Simulation summary

Q: What does transition-state theory on r2SCAN+rVV10 give for the reaction [C5H7O2]* + HfCp2Cl2 → Cl* + [C5H7O2]Hf(C5H5)2Cl* (HfCp2Cl2 = dichlorobis(cyclopentadienyl)hafnium) at a full inhibitor layer of acetylacetone (enol) (bound by Hacac → C5H7O2* + ½ H2; 2.7 per nm²) on bare Cu(111) slab (1.48 nm² cell, gas at 10 Pa) (remark: not checked against measurements; a higher saddle may lie on the way; a product has no bond to the surface, and might desorb; an unconfirmed saddle; the product can fall back, so it assumes a further step that takes 1 s; with estimated vibrations)?
A: The log10(r_net / s⁻¹) per site at 150 °C, competing reactions neglected is -1.8, the log10(r_net / s⁻¹) per site at 250 °C, competing reactions neglected is -1.7 and the log10(r_net / s⁻¹) per site at 350 °C, competing reactions neglected is -3.0.

Task: estimate the B2GP-PLYP-D3(BJ)//ωB97X-D3(BJ) result for gas-phase negative ion formation via e⁻ + CF2ClCF2Cl → CF2ClCF2 + Cl⁻ (parent molecule: 1,2-dichlorotetrafluoroethane) (remark: not checked against measurements).
Answer: 0 K thermochemical threshold energy -0.06 eV

Task: estimate the r2SCAN+rVV10 result for tetragonal (P42/nmc) Hf0.5Zr0.5O2 with N on 3.12% of the anion sites and compensating vacancies on 1.56% of the O sites (stress-free, one quasi-random Hf16Zr16O61N2 cell) (remark: not checked against measurements).
Answer: average high-frequency dielectric constant ε∞ 5.03

Q: What does scalar-relativistic LDA give for the P + Sc system (two neutral atoms in free space) (lowest electronic state found, relative to the separate atoms) (remark: not checked against measurements)?
A: The interaction energy at a separation of 0.15 Å is 10939.2 eV, the interaction energy at a separation of 0.2 Å is 6263.7 eV, the interaction energy at a separation of 0.25 Å is 3975.6 eV, the interaction energy at a separation of 0.3 Å is 2730.5 eV, the interaction energy at a separation of 0.35 Å is 1874.7 eV and the interaction energy at a separation of 0.4 Å is 1318.1 eV.

Task: estimate the rev-vdW-DF2//r2SCAN+rVV10 result for SiMe3Cl adsorbed on fluorinated monoclinic ZrO2(-111), with 18.0 F per nm² (coverage 0.75 per nm², intact) (remark: not checked against measurements; the surface is metastable, as it has a lower form; a bond of the surface opens).
Answer: ΔE_ads (negative means binding) -0.53 eV

Q: What does r2SCAN molecular dynamics give for one impact of a neutral 5 eV H atom on surface-fluorinated monoclinic HfO2(-111) (F areal density 18.3 nm⁻²) (incident along the normal, aimed at a point 0.1 Å from the highest Hf atom, on a line that passes 0.54 Å from F 1.8 Å above the top and 0.10 Å from Hf at the top, slab at 0 K, at the moment of the greatest force on the projectile) (remark: one trajectory, not a mean)?
A: The force felt by the impacting particle is 17.3 eV/Å, the distance between the projectile and the nearest F atom is 0.77 Å and the projectile position along the inward surface normal, with the highest host atom as zero is -2.22 Å.

Task: estimate the ωB97M-V//ωB97X-D3(BJ) result for gaseous AlCl(NH2)2 (name: diamidochloroaluminium).
Answer: ionization energy without geometry relaxation 9.77 eV

Task: estimate the r2SCAN meta-GGA result for the IDB* inversion domain boundary on (10-10) in hexagonal zinc oxide [P6_3mc] (under 3% tensile strain along the plane's normal, counting the work against that constant stress, repeated every 32 Å) (remark: not checked against measurements).
Answer: calculated band gap of the perfect crystal 1.193 eV

Q: What does r2SCAN+rVV10 give for a surface Si atom (bonded to 3 O, and to C of the adsorbate; 1.4 Å below the adsorbate-free surface's top heavy atom) beside reacted HfCp2Me2 (split into C11H13Hf (on O) and CH3 (on Si)) on dehydrated a-SiO2 (strained, exposed Si sites, 1.4 free OH nm⁻²) (coverage 0.69 per nm²) (remark: one small patch, and a learned potential made the glass; the surface is metastable, as it has a lower form; other products may be lower)?
A: The minimum Si–O bond length is 1.62 Å, the longest Si–O bond is 1.68 Å and the length of the Si-C bond to the adsorbed species is 1.83 Å.

Q: What does r2SCAN+rVV10//rev-vdW-DF2 give for the reaction Ru(Me-amd)2(CO)* → Ru(Me-amd)(CO)* + Me-amd* on Ru(10-15) (Me-amd: N,N'-dimethylacetamidinate) (remark: this method puts whole depositions too far uphill)?
A: The ΔE_rxn (species adsorbed separately) is -0.75 eV.

Q: What does DFT (PBEsol) give for interfacial Ti at coincident Mo(110)/w-AlN(000-1) (N-terminated) (one solute atom per 0.84 nm², matched at 6:5 surface cells, rotated by 19.5°, AlN strained by 1.4% and -0.6%) (remark: not checked against measurements; an idealized interface, with no sites tried inside the AlN)?
A: The E_seg at the most favorable segregation site, relative to a substitutional site in bulk Mo (negative if bound) is -0.58 eV.

Q: What does collision-limit rate theory on ωB97M-V//ωB97X-D3(BJ) give for the gas-phase ligand exchange CuCl + BH3 → CuH + BH2Cl (remark: not checked against measurements; no saddle was found, and the real rate may be far lower)?
A: The decadic logarithm of an upper limit on the reaction rate constant in cm³ per molecule per second at 100 °C in the high-pressure limit is -12.1, the decadic logarithm of an upper limit on the reaction rate constant in cm³ per molecule per second at 200 °C in the high-pressure limit is -11.4, the decadic logarithm of an upper limit on the reaction rate constant in cm³ per molecule per second at 300 °C in the high-pressure limit is -11.0 and the decadic logarithm of an upper limit on the reaction rate constant in cm³ per molecule per second at 400 °C in the high-pressure limit is -10.7.